When FeNaO$_2$ in I$\bar{4}$2d is calculated with r2SCAN+U, the lead of parallel spins with both orders on one structure is -299.4 meV per magnetic atom, the change of the lead of parallel spins for each 1% more volume is 2.19 meV per magnetic atom, the excess volume of parallel spins over the opposed order is 0.94 % and the size of the moments with parallel spins over that in the opposed order is 1.03. We ran r2SCAN+U on Cs$_2$F$_5$Ni in P4/mmm and found that its lead of parallel spins with both orders on one structure is -66.2 meV per magnetic atom, its change of the lead of parallel spins for each 1% more volume is 0.44 meV per magnetic atom, its excess volume of parallel spins over the opposed order is 0.17 %, its size of the moments with parallel spins over that in the opposed order is 1.04, its share of the antiparallel order's lead that 1% more volume takes away is 0.7 % and its lead of the antiparallel order, with both orders on one structure is 66 meV per magnetic atom. When F$_4$Mo in Cmmm is calculated with r2SCAN+U, the lead of parallel spins with both orders on one structure is -28.9 meV per magnetic atom, the change of the lead of parallel spins for each 1% more volume is 0.90 meV per magnetic atom, the excess volume of parallel spins over the opposed order is 0.20 %, the size of the moments with parallel spins over that in the opposed order is 1.00, the share of the antiparallel order's lead that 1% more volume takes away is 3.1 % and the lead of the antiparallel order, with both orders on one structure is 29 meV per magnetic atom. We ran r2SCAN+U on Cl$_6$NaV$_2$ in R3 and found that its lead of parallel spins with both orders on one structure is 8.2 meV per magnetic atom, its change of the lead of parallel spins for each 1% more volume is -0.20 meV per magnetic atom, its excess volume of parallel spins over the opposed order is -0.10 % and its size of the moments with parallel spins over that in the opposed order is 1.01. When Fe$_2$IrTi in F$\bar{4}$3m is calculated with DFT (r2SCAN), the lead of parallel spins with both orders on one structure is 138.4 meV per magnetic atom, the change of the lead of parallel spins for each 1% more volume is -0.08 meV per magnetic atom, the excess volume of parallel spins over the opposed order is -0.04 % and the size of the moments with parallel spins over that in the opposed order is 1.16. We ran r2SCAN+U on CrLiO$_2$ in I4$_1$/amd and found that its lead of parallel spins with both orders on one structure is -59.1 meV per magnetic atom, its change of the lead of parallel spins for each 1% more volume is 5.87 meV per magnetic atom, its excess volume of parallel spins over the opposed order is 1.69 %, its size of the moments with parallel spins over that in the opposed order is 1.01, its share of the antiparallel order's lead that 1% more volume takes away is 9.9 % and its lead of the antiparallel order, with both orders on one structure is 59 meV per magnetic atom. When Ba2FeMoO6 in I4/mmm, tetragonal is calculated with r2SCAN+U, the lead of parallel spins with both orders on one structure is -12.8 meV per magnetic atom, the change of the lead of parallel spins for each 1% more volume is 0.87 meV per magnetic atom, the excess volume of parallel spins over the opposed order is 0.08 %, the size of the moments with parallel spins over that in the opposed order is 1.00, the size of the change in the lead of parallel spins for 1% more volume is 0.87 meV per magnetic atom and the size of the change of volume that would bring the two orders level is 14.7 %. When Tl2AgNiF5 in P4/mmm is calculated with r2SCAN+U, the lead of parallel spins with both orders on one structure is -32.1 meV per magnetic atom, the change of the lead of parallel spins for each 1% more volume is 1.12 meV per magnetic atom, the excess volume of parallel spins over the opposed order is 0.19 %, the size of the moments with parallel spins over that in the opposed order is 1.01, the share of the antiparallel order's lead that 1% more volume takes away is 3.5 % and the lead of the antiparallel order, with both orders on one structure is 32 meV per magnetic atom. We ran r2SCAN+U on CoF$_6$Mn in R$\bar{3}$ and found that its lead of parallel spins with both orders on one structure is 4.2 meV per magnetic atom, its change of the lead of parallel spins for each 1% more volume is 1.12 meV per magnetic atom, its excess volume of parallel spins over the opposed order is 1.18 %, its size of the moments with parallel spins over that in the opposed order is 1.00, its size of the change in the lead of parallel spins for 1% more volume is 1.12 meV per magnetic atom and its size of the change of volume that would bring the two orders level is 1.4 %. We ran r2SCAN+rVV10 on MnP-type FeS and found that its lead of parallel spins with both orders on one structure is -238.1 meV per magnetic atom, its change of the lead of parallel spins for each 1% more volume is 9.61 meV per magnetic atom, its size of the moments with parallel spins over that in the opposed order is 1.07, its share of the antiparallel order's lead that 1% more volume takes away is 4.0 % and its lead of the antiparallel order, with both orders on one structure is 238 meV per magnetic atom. We ran DFT (r2SCAN) on As$_4$FeNi in P2/m and found that its lead of parallel spins with both orders on one structure is -7.8 meV per magnetic atom, its change of the lead of parallel spins for each 1% more volume is -0.06 meV per magnetic atom, its size of the moments with parallel spins over that in the opposed order is 1.01 and its excess volume of parallel spins over the opposed order is -0.01 %. When MgGaCrO4 in P-4m2 is calculated with r2SCAN+U, the lead of parallel spins with both orders on one structure is -21.7 meV per magnetic atom, the change of the lead of parallel spins for each 1% more volume is 2.09 meV per magnetic atom, the excess volume of parallel spins over the opposed order is 0.24 %, the size of the moments with parallel spins over that in the opposed order is 1.01, the share of the antiparallel order's lead that 1% more volume takes away is 9.6 % and the lead of the antiparallel order, with both orders on one structure is 22 meV per magnetic atom. We ran DFT (r2SCAN) on GdOF in Pnma and found that its lead of parallel spins with both orders on one structure is -2.0 meV per magnetic atom, its change of the lead of parallel spins for each 1% more volume is 0.03 meV per magnetic atom, its excess volume of parallel spins over the opposed order is 0.01 % and its size of the moments with parallel spins over that in the opposed order is 1.00. When spinel CdCr$_2$Se$_4$ in Fd$\bar{3}$m is calculated with DFT (r2SCAN), the lead of parallel spins with both orders on one structure is 22.4 meV per magnetic atom, the change of the lead of parallel spins for each 1% more volume is 0.23 meV per magnetic atom, the excess volume of parallel spins over the opposed order is 0.06 % and the size of the moments with parallel spins over that in the opposed order is 1.01. We ran r2SCAN+U on LiCuCr2O4 in P-3m1 and found that its lead of parallel spins with both orders on one structure is -34.4 meV per magnetic atom, its change of the lead of parallel spins for each 1% more volume is 3.88 meV per magnetic atom, its excess volume of parallel spins over the opposed order is 1.01 %, its size of the moments with parallel spins over that in the opposed order is 1.01, its share of the antiparallel order's lead that 1% more volume takes away is 11.3 % and its lead of the antiparallel order, with both orders on one structure is 34 meV per magnetic atom. We ran r2SCAN+U on mcconnellite (CrCuO$_2$) and found that its lead of parallel spins with both orders on one structure is -11.4 meV per magnetic atom, its change of the lead of parallel spins for each 1% more volume is 3.62 meV per magnetic atom, its excess volume of parallel spins over the opposed order is 0.77 %, its size of the moments with parallel spins over that in the opposed order is 1.01, its size of the change in the lead of parallel spins for 1% more volume is 3.62 meV per magnetic atom and its size of the change of volume that would bring the two orders level is 1.6 %. When CsFeO2 in I-42d is calculated with r2SCAN+U, the lead of parallel spins with both orders on one structure is -364.3 meV per magnetic atom, the change of the lead of parallel spins for each 1% more volume is 3.69 meV per magnetic atom, the excess volume of parallel spins over the opposed order is 1.31 % and the size of the moments with parallel spins over that in the opposed order is 1.04. We ran r2SCAN+U on norrishite (KLiMn$_2$O$_{12}$Si$_4$) and found that its lead of parallel spins with both orders on one structure is -61.7 meV per magnetic atom, its change of the lead of parallel spins for each 1% more volume is 0.47 meV per magnetic atom, its size of the moments with parallel spins over that in the opposed order is 1.01 and its excess volume of parallel spins over the opposed order is 0.11 %. When AlFeO$_3$ in R$\bar{3}$ is calculated with r2SCAN+U, the lead of parallel spins with both orders on one structure is -13.4 meV per magnetic atom, the change of the lead of parallel spins for each 1% more volume is 0.36 meV per magnetic atom, the size of the moments with parallel spins over that in the opposed order is 1.00, the excess volume of parallel spins over the opposed order is 0.05 %, the size of the change in the lead of parallel spins for 1% more volume is 0.36 meV per magnetic atom and the size of the change of volume that would bring the two orders level is 37.1 %. We ran r2SCAN+U on Cr3O5 in C2/c and found that its lead of parallel spins with both orders on one structure is 14.5 meV per magnetic atom, its change of the lead of parallel spins for each 1% more volume is 0.55 meV per magnetic atom, its excess volume of parallel spins over the opposed order is 0.16 % and its size of the moments with parallel spins over that in the opposed order is 1.02. When NaCrCl3 in Cc is calculated with r2SCAN+rVV10, the lead of parallel spins with both orders on one structure is 10.7 meV per magnetic atom, the change of the lead of parallel spins for each 1% more volume is -0.64 meV per magnetic atom, the excess volume of parallel spins over the opposed order is -0.26 % and the size of the moments with parallel spins over that in the opposed order is 1.00. When quadruple perovskite Al$_4$Mn$_3$O$_{12}$Y is calculated with r2SCAN+U, the lead of parallel spins with both orders on one structure is -12.4 meV per magnetic atom, the change of the lead of parallel spins for each 1% more volume is 0.52 meV per magnetic atom, the size of the moments with parallel spins over that in the opposed order is 1.00, the excess volume of parallel spins over the opposed order is 0.06 %, the size of the change in the lead of parallel spins for 1% more volume is 0.52 meV per magnetic atom and the size of the change of volume that would bring the two orders level is 23.6 %. When Cl$_6$K$_2$MnNi in P2$_1$/c is calculated with r2SCAN+U, the lead of parallel spins with both orders on one structure is -78.4 meV per magnetic atom, the change of the lead of parallel spins for each 1% more volume is 2.16 meV per magnetic atom, the excess volume of parallel spins over the opposed order is 0.73 % and the size of the moments with parallel spins over that in the opposed order is 1.02. We ran DFT (r2SCAN) on CuMnNi$_2$ in P4/mmm and found that its lead of parallel spins with both orders on one structure is 51.4 meV per magnetic atom, its change of the lead of parallel spins for each 1% more volume is -0.58 meV per magnetic atom, its excess volume of parallel spins over the opposed order is -0.35 % and its size of the moments with parallel spins over that in the opposed order is 1.20. We ran r2SCAN+U on F$_3$LiV in R3c and found that its lead of parallel spins with both orders on one structure is 1.2 meV per magnetic atom, its change of the lead of parallel spins for each 1% more volume is -0.01 meV per magnetic atom, its excess volume of parallel spins over the opposed order is 0.00 % and its size of the moments with parallel spins over that in the opposed order is 1.00. When rhombohedral La2NiMnO6 in R-3 is calculated with r2SCAN+U, the lead of parallel spins with both orders on one structure is 35.1 meV per magnetic atom, the change of the lead of parallel spins for each 1% more volume is -0.64 meV per magnetic atom, the excess volume of parallel spins over the opposed order is -0.10 % and the size of the moments with parallel spins over that in the opposed order is 1.02. We ran r2SCAN+U on SrNdCrO4 in I4mm (remark: 4f moments left out) and found that its lead of parallel spins with both orders on one structure is -87.7 meV per magnetic atom, its change of the lead of parallel spins for each 1% more volume is 3.74 meV per magnetic atom, its size of the moments with parallel spins over that in the opposed order is 1.01, its excess volume of parallel spins over the opposed order is 0.40 %, its share of the antiparallel order's lead that 1% more volume takes away is 4.3 % and its lead of the antiparallel order, with both orders on one structure is 88 meV per magnetic atom. We ran r2SCAN+U on Cr$_2$O$_3$ in R$\bar{3}$c and found that its lead of parallel spins with both orders on one structure is -58.4 meV per magnetic atom, its change of the lead of parallel spins for each 1% more volume is 4.11 meV per magnetic atom, its excess volume of parallel spins over the opposed order is 1.09 %, its size of the moments with parallel spins over that in the opposed order is 1.03, its share of the antiparallel order's lead that 1% more volume takes away is 7.0 % and its lead of the antiparallel order, with both orders on one structure is 58 meV per magnetic atom. When double perovskite Bi$_2$CrFeO$_6$ is calculated with r2SCAN+U, the lead of parallel spins with both orders on one structure is -33.1 meV per magnetic atom, the change of the lead of parallel spins for each 1% more volume is 1.41 meV per magnetic atom, the excess volume of parallel spins over the opposed order is 0.30 %, the size of the moments with parallel spins over that in the opposed order is 1.02, the size of the change in the lead of parallel spins for 1% more volume is 1.41 meV per magnetic atom and the size of the change of volume that would bring the two orders level is 20.8 %. We ran r2SCAN+U on spinel CdFe$_2$O$_4$ and found that its lead of parallel spins with both orders on one structure is -21.0 meV per magnetic atom, its change of the lead of parallel spins for each 1% more volume is 1.21 meV per magnetic atom, its excess volume of parallel spins over the opposed order is 0.27 %, its size of the moments with parallel spins over that in the opposed order is 1.01, its share of the antiparallel order's lead that 1% more volume takes away is 5.8 % and its lead of the antiparallel order, with both orders on one structure is 21 meV per magnetic atom. When CoF$_6$Mo in R$\bar{3}$ is calculated with r2SCAN+U, the lead of parallel spins with both orders on one structure is -21.8 meV per magnetic atom, the change of the lead of parallel spins for each 1% more volume is 1.08 meV per magnetic atom, the excess volume of parallel spins over the opposed order is 1.48 %, the size of the moments with parallel spins over that in the opposed order is 1.01, the size of the change in the lead of parallel spins for 1% more volume is 1.08 meV per magnetic atom and the size of the change of volume that would bring the two orders level is 20.1 %. When Ag2ZnMnO4 in P2/m is calculated with DFT (r2SCAN), the lead of parallel spins with both orders on one structure is -4.4 meV per magnetic atom, the change of the lead of parallel spins for each 1% more volume is 0.24 meV per magnetic atom, the size of the moments with parallel spins over that in the opposed order is 1.01 and the excess volume of parallel spins over the opposed order is 0.03 %.